crystal & case & theory & remark & result \\
\hline
P21/c HfO$_{2}$ with 9.38% of the cations replaced by Si & relaxed lattice parameters and positions (zero stress), one Hf$_{29}$Si$_{3}$O$_{64}$ SQS, no configurational averaging & LDA & not checked against measurements; the monoclinic phase is strongly distorted & shortest lattice parameter of the pseudocubic cell 5.010 angstrom; intermediate pseudocubic lattice parameter 5.045 angstrom; length of the longest pseudocubic cell edge 5.265 angstrom \\
aqueous cleavage of the Si-O bond of Si(CH3)3-OSi(OH)3 (a cluster model of a silylated oxide or low-k film) by acetic acid & with 3 extra explicit water molecules and 1 M etchant, via an associative route & ωB97M-V/C-PCM//B3LYP-D4 & this method missed its lab check & ΔG of the reactant complex vs. separated reactants (25 °C) 17.5 kJ/mol; first transition-state Gibbs energy referenced to infinitely separated reactants (silicon–oxygen bond formation and 2 hydrogen transfers, 25 °C) 140.2 kJ/mol; G(adduct intermediate) − G(separated reactants) at 25 °C 130.2 kJ/mol; free-energy change from the separated reactants to the second transition state (Si–O bond scission accompanied by hydrogen transfer) at 25 °C 126.8 kJ/mol; ΔG of the product complex vs. separated reactants (25 °C) 49.0 kJ/mol \\
the reaction C2H5* → CH3* + CH2* on Rh(111) & - & RPBE//rev-vdW-DF2 & not checked against measurements & energy change of the surface reaction, each species adsorbed on its own 0.40 eV \\
bare Co(0001) surface & ordered monolayer of the alkyne C10H18 (R-C≡CH → RCC* + ½ H2, R = octyl) & r2SCAN+rVV10 on rev-vdW-DF2 geometries & this kind of calculation missed its lab check & most stable coverage by energy per molecule (among 3.81, 4.76 and 5.44) 3.81 molecules/nm² \\
Ru(0001) slab with H adatoms in threefold fcc sites at full monolayer coverage & F atom (in CHF2; bonded to C; one of 2 alike) of reacted CF2 (turned into CHF2 (with H from the slab, on Ru)), adsorbate coverage of 0.99 per nm² & PBEsol ΔSCF on r2SCAN+rVV10 geometries & its lab check passed, but had no case like this; other products may be lower & F 1s core-electron binding energy (CEBE) from E$_{F}$ on a scale anchored to one measured line 685.69 eV \\
surface reaction Al(N(CH$_{3}$)$_{2}$)(CH$_{3}$)(ads) → Al(CH$_{3}$)(ads) + N(CH$_{3}$)$_{2}$(ads) on Al-terminated γ-TiAl(110) & - & harmonic transition-state theory on RPBE//rev-vdW-DF2 & - & log10 of the forward rate constant in s⁻¹ at 200 °C 6.4; log10 of the forward rate constant in s⁻¹ at 300 °C 7.6; log10 of the forward rate constant in s⁻¹ at 400 °C 8.5; log10 of the reverse rate constant in s⁻¹ at 300 °C, per site at unit coverages 8.8 \\
amorphous InGaZnO4 of low density (5.53 g/cm³) & O atom (bonded to 3 In and 1 Zn; 3.40 Å from the defect) at an O vacancy (charge 0; the missing O was bonded to 3 In and 1 Ga; nearest metals In at 1.7 Å, Ga at 1.8 Å, In at 2.4 Å, In at 2.6 Å and Zn at 3.3 Å) & r²SCAN & not checked against measurements; a learned potential made the glass; with the core hole its sign may differ & initial-state O 1s core-level binding energy shift relative to the O average in the defect-free film -0.44 eV; initial-state contribution to the O 1s binding energy shift, referenced to the same atom with no defect present -0.10 eV \\
reaction IrH(CO)4(g) + 4 O3(g) → Ir(s) + 4 CO2(g) + 1/2 H2(g) + 4 O2(g) & - & optB88-vdW//rev-vdW-DF2 & this method missed its lab check, putting depositions too far uphill & electronic energy of reaction -15.54 eV; reaction Gibbs energy at 200 °C with all gaseous species at partial pressures of 1 bar -17.36 eV; reaction Gibbs energy at 300 °C with all gaseous species at partial pressures of 1 bar -17.76 eV; reaction Gibbs energy at 400 °C with all gaseous species at partial pressures of 1 bar -18.16 eV \\
slab model of the monoclinic HfO$_{2}$ (011) surface (P21/c, free-standing, 8 cation layers) & both in-plane lattice parameters strained by +1.5%, bare faces & r2SCAN+rVV10 & not checked against measurements & average bond length d$_{avg}$ of surface O coordinated to 2 metal atoms 1.97 angstrom; average Bader charge of surface O_2c -1.22 e; average bond length d$_{avg}$ of surface O coordinated to 3 metal atoms 2.12 angstrom; average Bader charge of surface O_3c -1.32 e \\
bare Cu(111) surface & ordered monolayer of the sulfonic acid C12H26O3S (R-SO3H → RSO3* + ½ H2, R = dodecyl), 2-molecule cell, 5.21 molecules/nm² & r2SCAN+rVV10 on rev-vdW-DF2 geometries & this kind of calculation missed its lab check; such changes were mostly too negative & work function shift relative to the uncoated surface -0.58 eV \\
180° domain wall on the (11-20) plane in wurtzite Al$_{0.833}$Lu$_{0.167}$N & armchair inversion domain boundary, single random configuration of 240 sites & HSE06 on r2SCAN+rVV10 geometries & not checked against measurements; the path didn't fully converge & average activation energy per unit wall area for moving a flat domain wall by one step 252 mJ/m² \\
amorphous phase of In-Ga-Zn-O with 4:2:3 cation stoichiometry & In atom (neighbours O at 2.08, 2.18, 2.27, 2.30, 2.50 and 2.60 Å; H at 1.84 Å; nearest metal Ga at 3.06 Å; 1.84 Å from the defect) at an O vacancy holding one H (charge -1; as H on metal; the missing O was bonded to 2 In and 1 Ga; nearest metals In at 1.9 Å, In at 2.1 Å, Ga at 2.9 Å, In at 3.1 Å and Ga at 3.2 Å) & r2SCAN ΔSCF & not checked against measurements; a learned potential made the glass; it may ionize in a larger cell; metals trap two of the electrons, and in HSE06 such forms are almost never as stable as charge +1; includes a lasting rearrangement of the glass; without the cell's charged background, about 0.2 eV higher per unit of positive charge & indium 3d core-level binding energy minus its mean value in the film without defects 0.27 eV \\
polar o-ZrO$_{2}$ with 3.12% of the cations replaced by Ti & stress-free, one Zr$_{31}$TiO$_{64}$ SQS, homogeneous ferroelectric reversal, oxygen shifting across the cation planes via the Pbcm phase & HSE06 on r2SCAN+rVV10 geometries & not checked against measurements & switching barrier E$_{b}$ 156.6 meV per formula unit \\
gas-phase reaction TiMe(OMe)3 → TiMe(OMe)2 + OMe & - & ωB97M-V//PBE0-D3(BJ) & not checked against measurements; unsure, as CCSD(T) disagrees & bond-breaking enthalpy at 298 K 403.1 kJ/mol; reaction Gibbs free energy at 298 K and 1 bar 346 kJ/mol; reaction Gibbs free energy at 500 K and 1 bar 305 kJ/mol; reaction Gibbs free energy at 700 K and 1 bar 264 kJ/mol \\
gas-phase electron-impact dissociative ionization WF$_{5}$Cl + e⁻ → Cl⁺ + WF$_{5}$ + 2e⁻ & - & r2SCAN-D4//ωB97X-D3(BJ) & not checked against measurements & thermochemical threshold at 0 K 16.69 eV \\
otherwise H-covered Si(001)-2×1 & band of the symmetric Si-H stretch of SiH2 bonded to Cl and Ge (one mode per cell) at the reacting site after the step SiH2Cl2(g) → SiH2Cl* + Cl* (at the two atoms of one dimer (bare Si and bare Ge)), 2.4 nm² cell & r2SCAN+rVV10 & not checked against measurements; this method's intensities are noisy on Si and Ge, and weak ones by twofold or more; the product may have lower forms & per-cell infrared absorption intensity for light polarized normal to the surface 0.2 km/mol \\